{"formula": "Pd7Cu", "sg": "Fmmm, orthorhombic", "xc": "PET-OMat-S (machine-learned potential)", "remark": "without LO-TO splitting", "highest phonon wavenumber at q = 0 (without LO–TO splitting) [cm-1]": 213}
{"formula": "Sr2SI2", "sg": "P-3m1, trigonal", "xc": "rev-vdW-DF2", "remark": "without LO-TO splitting", "highest phonon wavenumber at q = 0 (without LO–TO splitting) [cm-1]": 216}
{"formula": "CrMnIrNi", "sg": "Pmmm", "xc": "DFT-PBEsol", "remark": "not the ground state; doubtful; without LO-TO splitting", "highest phonon wavenumber at q = 0 (without LO–TO splitting) [cm-1]": 263}
{"formula": "CsO4Cl", "sg": "P42/nmc, tetragonal", "xc": "DFT-PBEsol", "remark": "without LO-TO splitting", "highest phonon wavenumber at q = 0 (without LO–TO splitting) [cm-1]": 1077}
{"formula": "HfNb5AlN7", "sg": "I4mm, tetragonal", "xc": "MACE-MPA-0 (machine-learned potential)", "remark": "without LO-TO splitting", "highest phonon wavenumber at q = 0 (without LO–TO splitting) [cm-1]": 575}
{"formula": "RbNaIrF6", "sg": "P312", "xc": "DFT-r2SCAN", "remark": "without LO-TO splitting", "highest phonon wavenumber at q = 0 (without LO–TO splitting) [cm-1]": 601}
{"formula": "Hf2VSn", "sg": "P4/mmm, tetragonal", "xc": "DFT-PBEsol", "remark": "without LO-TO splitting", "highest phonon wavenumber at q = 0 (without LO–TO splitting) [cm-1]": 208}
{"formula": "Li2SiSeO6", "sg": "R3, rhombohedral", "xc": "PBE0+SOC", "remark": "without LO-TO splitting", "highest phonon wavenumber at q = 0 (without LO–TO splitting) [cm-1]": 795}
{"formula": "Sc2AuIn", "sg": "P4/mmm", "xc": "PET-MAD-S 1.6 (machine-learned potential)", "remark": "without LO-TO splitting", "highest phonon wavenumber at q = 0 (without LO–TO splitting) [cm-1]": 206}
{"formula": "BaLiBiTe3", "sg": "P21/m, monoclinic", "xc": "PET-MAD-S 1.6 (machine-learned potential)", "remark": "without LO-TO splitting", "highest phonon wavenumber at q = 0 (without LO–TO splitting) [cm-1]": 326}
{"formula": "CoNiAl", "sg": "P3m1, trigonal", "xc": "PET-OMat-S (machine-learned potential)", "remark": "without LO-TO splitting", "highest phonon wavenumber at q = 0 (without LO–TO splitting) [cm-1]": 373}
{"formula": "potarite (PdHg)", "sg": "P4/mmm", "xc": "MACE-MPA-0 (machine-learned potential)", "remark": "without LO-TO splitting", "highest phonon wavenumber at q = 0 (without LO–TO splitting) [cm-1]": 141}
{"formula": "Cd7STe6", "sg": "I-4m2", "xc": "Stillinger-Weber (force field)", "remark": "without LO-TO splitting", "highest phonon wavenumber at q = 0 (without LO–TO splitting) [cm-1]": 351}
{"formula": "Fe6CoPt2Ru", "sg": "P4mm, tetragonal", "xc": "SevenNet-0 (machine-learned potential)", "remark": "without LO-TO splitting", "highest phonon wavenumber at q = 0 (without LO–TO splitting) [cm-1]": 277}
{"formula": "CsNa2Au3Sb2", "sg": "R-3m", "xc": "WC", "remark": "without LO-TO splitting", "highest phonon wavenumber at q = 0 (without LO–TO splitting) [cm-1]": 195}
{"formula": "Sr2GeTe4", "sg": "P21/m, monoclinic", "xc": "DFT-PBEsol", "remark": "without LO-TO splitting", "highest phonon wavenumber at q = 0 (without LO–TO splitting) [cm-1]": 230}